{"compound": "MoNb", "space_group": "Cmmm", "system": "(100) slab, 11.3 Å thick film", "method": "PET-OMAD-S (machine-learned potential)", "surface energy [J/m2]": 3.12}
{"compound": "α-SiZr", "space_group": "Pnma", "system": "(010) slab, 7.5 Å thick film", "method": "rVV10", "remark": "doubtful: it includes the strain energy of another functional's geometry", "surface energy [J/m2]": 1.94}
{"compound": "AsB6N3P2", "space_group": "P31m", "system": "(10-10) slab, 13.0 Å thick film", "method": "LDA", "surface energy [J/m2]": -0.06}
{"compound": "C5Pb2Si3", "space_group": "C2", "system": "(100) slab, 15.0 Å thick film", "method": "LDA", "remark": "doubtful: it includes the strain energy of another functional's geometry", "surface energy [J/m2]": 1.78}
{"compound": "TiTaC2", "space_group": "R-3m", "system": "(11-20) surface, 9.3 Å film", "method": "PBE", "remark": "doubtful: it includes the strain energy of another functional's geometry", "surface energy [J/m2]": 3.66}
{"compound": "AsLi3", "space_group": "Pm-3m", "system": "(111) slab, 6.8 Å thick film", "method": "RPBE", "remark": "doubtful: it includes the strain energy of another functional's geometry", "surface energy [J/m2]": 0.37}
{"compound": "α-O2Te", "system": "(101) slab, 8.1 Å thick film", "method": "r2SCAN+D4", "remark": "doubtful: it includes the strain energy of another functional's geometry", "surface energy [J/m2]": 0.49}
{"compound": "H4K2Pt", "space_group": "I4/mmm", "system": "(100) slab, 11.3 Å thick film", "method": "PBE", "remark": "doubtful: it includes the strain energy of another functional's geometry", "surface energy [J/m2]": 0.27}
{"compound": "AlN2W", "space_group": "P3m1", "system": "(11-20) slab, 6.0 Å thick film", "method": "PBE", "surface energy [J/m2]": 1.25}
{"compound": "rutile F2Zn", "space_group": "P42/mnm", "system": "(001) slab, 6.3 Å thick film", "method": "r²SCAN", "surface energy [J/m2]": 0.78}
{"compound": "AlGeLa", "space_group": "I41md", "system": "(110) slab, 6.0 Å thick film", "method": "PBE", "remark": "doubtful: it includes the strain energy of another functional's geometry", "surface energy [J/m2]": 0.94}
{"compound": "Pd2Zn", "space_group": "Pnma", "system": "(010) slab, 6.3 Å thick film", "method": "PBE", "surface energy [J/m2]": 1.32}